Simulation summary

| Formula | Space group | Method | ρ [g/cm³] | Average nearest-neighbor distance [Å] | a-axis length [Å] | Cell length c [Å] | Average distance from La to its 6 nearest neighbors [Å] |
|---|---|---|---|---|---|---|---|
| Ba$_3$La$_4$O$_9$ | R3 | HSE06 hybrid DFT | 5.883 | 2.400 | 6.343 | 27.02 | 2.450 |